Calculated properties

- amorphous mixed oxide of indium, gallium and zinc in the atomic proportions 1:1:2, In atom (bonded to 5 O and 1 H; to 6 O without the defect; 2.04 Å from the defect) at an O vacancy holding one H (charge +1; as H on metal; the missing O was bonded to 2 In and 2 Zn; nearest metals Zn at 1.7 Å, In at 2.2 Å, In at 2.5 Å, Zn at 2.7 Å and Ga at 3.2 Å): r²SCAN (remark: not checked against measurements; a learned potential made the glass; without the cell's charged background, about 0.2 eV higher per unit of positive charge; with the core hole its sign may differ) initial-state In 1s binding energy relative to the average for indium in the defect-free film 0.60 eV, In 1s binding energy shift without final-state effects, relative to the same atom in the absence of the defect 0.44 eV
- GaSb (F-43m) with Be on 3.12% of the Ga sites (5.5×10²⁰ cm⁻³), periodic array of neutral dopants, at the undoped r2SCAN+rVV10 lattice, no spin-orbit coupling: TASK on r2SCAN geometries (remark: not checked against measurements) energy difference between the valence band edge and the Fermi level (Ev − EF) 0.267 eV, conduction band minimum relative to the Fermi level 1.202 eV
- ordered Mg0.5Zn0.5O [Pmc21, No. 26], Cd_Mg, an ordered alloy: r²SCAN no. of unpaired e⁻ (charge +1) 1, no. of unpaired e⁻ (charge 0) 0.0
- gaseous Ti(vinyl)(NMe2)3, name: tris(dimethylamido)(vinyl)titanium: binary-encounter-Bethe (BEB) theory on G0W0 levels//ωB97X-D3(BJ) (remark: not checked against measurements) maximum total electron ionization cross section σ_max 36.6 Å², electron energy at which the ionization cross section peaks 72 eV
- the aqueous cleavage of the Si-O bond of Si(CH2CH2CF3)(CH3)2-OSiH3 (a cluster model of a silylated oxide or low-k film) by OH⁻, 3 further explicit waters, etchant at 1 mol/L, associative path: LC-ωPBE-D3(BJ)/SMD//B3LYP-D4 (remark: this method missed its lab check) Gibbs free energy of association of the separated reactants into the reactant complex at 25 °C 36.2 kJ/mol, G_rel of the 1st TS (forming Si–O bond, 25 °C, zero at separated reactants) 80.0 kJ/mol, ΔG(INT) vs. separated reactants (adduct, 25 °C) 74.0 kJ/mol, ΔG_TS2 relative to the free reactants (Si-O breaking, T = 25 °C) 78.3 kJ/mol, Gibbs free energy change from the separated reactants to the product complex at 25 °C 10.8 kJ/mol
- amorphous mixed oxide of indium, gallium and zinc in the atomic proportions 2:3:1, 12 Zn atoms, defect-free, quenched sample 4: r2SCAN with semicore states (remark: such values missed their lab check; a learned potential made the glass) overall mean magnitude of the ⁶⁷Zn NMR quadrupolar coupling C_Q 22.0 MHz, mean abs(C_Q) of ⁶⁷Zn (9 sites, Zn–O CN = 4) 22.6 MHz, mean abs(C_Q) of ⁶⁷Zn (3 sites, Zn–O CN = 5) 20.5 MHz
- reaction Ir(EtCp)(cod)* → Ir(EtCp)* + cod* on Ir(211) precovered with 7.7 CO per nm², 1.82 nm² cell, cod: 1,5-cyclooctadiene: harmonic transition-state theory on rev-vdW-DF2 (remark: this method missed its lab check on clean surfaces' barriers; the path may rise further; only an estimate, as no saddle converged; may be too fast, as any rise to the separated fragments isn't counted) log10 kf(200 °C) in s⁻¹ -25.2, log10 kf(300 °C) in s⁻¹ -18.4, log10 kf(400 °C) in s⁻¹ -13.6, log₁₀ of the reaction probability per gas-surface collision at 300 °C, without blocking by the layer -21.3
- ordered Hf0.5Zr0.5O2 [Pc, No. 7], W_Hf, polar orthorhombic phase, Hf and Zr in alternate (001) planes, charge 0, spin 1, about C1 symmetry: PBEsol on HSE06 geometries total hafnium spin population 0.05 electrons, total oxygen spin population 0.47 electrons, total tungsten spin population 1.38 electrons, total zirconium spin population 0.10 electrons
- bare rutile SnO2(110), ordered monolayer of the carboxylic acid C7H6O2 (R-COOH → RCOO* + H*, R = phenyl, H* on a surface anion), 4.66 molecules per nm², 2 per cell: BEEF-vdW on rev-vdW-DF2 geometries (remark: this kind of calculation missed its lab check; sensitive to the slab's thickness; such changes were mostly too negative) Φ_coated − Φ_uncoated (step in E_vac at zero band bending) -1.87 eV
- amorphous GaZnO_x (Ga/Zn = 1/1), O atom (neighbours Ga at 1.86 Å (which has 5 O), Zn at 1.93 Å (4 O), Zn at 1.95 Å (5 O); 3.22 Å from the defect) at an O vacancy (charge +2; the missing O was bonded to 1 Ga and 3 Zn; nearest metals Ga at 2.5 Å, Zn at 2.6 Å, Zn at 2.7 Å, Zn at 2.8 Å and Ga at 3.6 Å), 1 eV broadening, energy scale calibrated to ZnO's measured peak: r2SCAN with half a core hole (remark: such values missed their lab check; a learned potential made the glass; includes a lasting rearrangement of the glass) O K-edge onset energy (σ = 0.25 Mb) 532.12 eV, O K-edge XAS intensity-weighted average energy (IWAE, 528–548 eV) 538.95 eV, 1st peak energy in O K-XANES (of 4 peaks) 534.1 eV, photon energy of O K-edge absorption peak 2 of 4 537.3 eV, O K-edge photoabsorption peak location (no. 3 of 4) 543.7 eV, oxygen K-edge absorption peak energy (4th of 4 peaks) 547.0 eV
- gas-phase reaction Si(OCH3)4 + CH3CH2OH → Si(OCH2CH3)(OCH3)3 + CH3OH: PW6B95-D3(BJ)//ωB97X-D3(BJ) heat of reaction ΔH at 298 K -2.1 kJ/mol
- the aqueous cleavage of the Si-N bond of SiF2-NH in the ring SiF2NH(SiH2NH)3 (a cluster model of silicon nitride) by OH⁻, 3 further explicit waters, etchant at 1 mol/L, associative path: ωB97M-V/SMD//B3LYP-D4 (remark: this method missed its lab check; in ωB97M-V/SMD it lies below a neighboring minimum, so is no barrier from that side) ΔG(separated reactants → TS2) at 25 °C with 2 H transfers in TS2 25.4 kJ/mol, Gibbs energy ΔG of transition state 3 (hydrogen transfer step) with respect to infinitely separated reactants at 25 °C 6.0 kJ/mol